| Formula | Space group | Method | Result |
|---|---|---|---|
| K2HgGeSe4 | I-42m | r2SCAN+rVV10 shifted to the HSE06 gap | refractive index perpendicular to the c axis at 589 nm 2.53; refractive index along the c axis at 589 nm 2.87 |
| C8H10N8O2 | P21/c | r2SCAN+rVV10 shifted to the HSE06 gap | index of refraction at 589 nm along a principal axis tilted 30° from a 1.51; RI at 589 nm (31° from the c axis) 2.00; n_b(589 nm) 2.15 |